With PBEsol ΔSCF on r²SCAN+rVV10 geometries, we obtain for a surface Ge atom (bonded to 3 Ge, and to N of the adsorbate; 0.6 Å below the adsorbate-free surface's top heavy atom) beside the adsorbed product of the step SiH(NMe2)3 → SiH(NMe2)2* + NMe2* on clean Ge(100)-p(2×2) surface with asymmetric dimers (surface coverage 0.78 nm⁻²) (remark: its lab check passed, but had no case like this; a 3p hole stands in for the 3d one; the product may have lower forms) a core-level Ge 3d5/2 binding energy (from the vacuum level of the adsorbate-free surface, calibrated to one measured line) of 34.21 eV and a core-level Ge 3d5/2 binding-energy shift (relative to the substrate's own line) of 0.39 eV.
Calculations on a surface Ge atom (bonded to 2 Si and Ge, and to Hf of the adsorbate; 0.2 Å below the adsorbate-free surface's top heavy atom; one of 2 alike) beside intact adsorbed HfCl4 on buckled-dimer Si0.5Ge0.5(100)p(2×2) surface without adsorbates (surface coverage 0.82 nm⁻²) with HSE06 ΔSCF on r²SCAN+rVV10 geometries (remark: its lab check passed, but had no case like this; one random arrangement of the alloy; a 3p hole stands in for the 3d one) yield a core-level Ge 3d5/2 binding energy (from the vacuum level of the adsorbate-free surface, calibrated to one measured line) of 33.52 eV and a core-level Ge 3d5/2 binding-energy shift (relative to the substrate's own line) of -0.41 eV.